{"formula": "BiAs2S4", "sg": "P1", "xc": "r2SCAN+rVV10", "remark": "without LO-TO splitting", "highest phonon wavenumber at q = 0 (without LO–TO splitting) [cm-1]": 390}
{"formula": "CoSeO4·H2O", "sg": "C2/c", "xc": "r2SCAN+U", "remark": "without LO-TO splitting", "highest phonon wavenumber at q = 0 (without LO–TO splitting) [cm-1]": 3332}
{"formula": "alpha-La2O9W2", "xc": "DFT (r2SCAN)", "remark": "without LO-TO splitting", "highest phonon wavenumber at q = 0 (without LO–TO splitting) [cm-1]": 915}
{"formula": "C10H26O6P2Sn", "sg": "P-1", "xc": "r2SCAN+rVV10", "remark": "without LO-TO splitting", "highest phonon wavenumber at q = 0 (without LO–TO splitting) [cm-1]": 3129}
{"formula": "triclinic copper zinc fluoride Cu3ZnF8", "sg": "P1, triclinic", "xc": "DFT (r2SCAN)", "remark": "without LO-TO splitting", "highest phonon wavenumber at q = 0 (without LO–TO splitting) [cm-1]": 587}
{"formula": "orthorhombic Cl2ORu", "sg": "Immm, orthorhombic", "xc": "r2SCAN+rVV10", "remark": "without LO-TO splitting", "highest phonon wavenumber at q = 0 (without LO–TO splitting) [cm-1]": 684}
{"formula": "ZrPtGe", "sg": "F-43m", "xc": "DFT (r2SCAN)", "remark": "without LO-TO splitting", "highest phonon wavenumber at q = 0 (without LO–TO splitting) [cm-1]": 211}
{"formula": "orthorhombic AsBiCd2O6", "sg": "Cmc2_1, orthorhombic", "xc": "DFT (r2SCAN)", "remark": "without LO-TO splitting", "highest phonon wavenumber at q = 0 (without LO–TO splitting) [cm-1]": 823}
{"formula": "trigonal cesium hexafluorotitanate", "sg": "P-3m1, trigonal", "xc": "DFT (r2SCAN)", "remark": "without LO-TO splitting", "highest phonon wavenumber at q = 0 (without LO–TO splitting) [cm-1]": 589}
{"formula": "BaAg2O2", "sg": "I41/amd", "xc": "DFT (r2SCAN)", "remark": "without LO-TO splitting", "highest phonon wavenumber at q = 0 (without LO–TO splitting) [cm-1]": 518}
{"formula": "ferroelectric barium aluminate", "xc": "DFT (r2SCAN)", "remark": "without LO-TO splitting", "highest phonon wavenumber at q = 0 (without LO–TO splitting) [cm-1]": 930}
{"formula": "orthorhombic Ba-Ca-Bi compound Ba2CaBi2", "sg": "Cmc2_1, orthorhombic", "xc": "r2SCAN+rVV10", "remark": "without LO-TO splitting", "highest phonon wavenumber at q = 0 (without LO–TO splitting) [cm-1]": 196}
{"formula": "hexagonal YbCN3H3", "sg": "P6_3/m, hexagonal", "xc": "DFT (r2SCAN)", "remark": "without LO-TO splitting", "highest phonon wavenumber at q = 0 (without LO–TO splitting) [cm-1]": 3408}
{"formula": "Ba4As2S", "sg": "I-42d", "xc": "r2SCAN+rVV10", "remark": "without LO-TO splitting", "highest phonon wavenumber at q = 0 (without LO–TO splitting) [cm-1]": 179}
{"formula": "hexagonal Sc-Pt-Sn compound ScPtSn", "sg": "P-62m, hexagonal", "xc": "DFT (r2SCAN)", "remark": "has imaginary modes; without LO-TO splitting", "highest phonon wavenumber at q = 0 (without LO–TO splitting) [cm-1]": 232}
{"formula": "monoclinic C4H8Cl2NpO3", "sg": "C2/c, monoclinic", "xc": "r2SCAN+rVV10", "remark": "without LO-TO splitting", "highest phonon wavenumber at q = 0 (without LO–TO splitting) [cm-1]": 3139}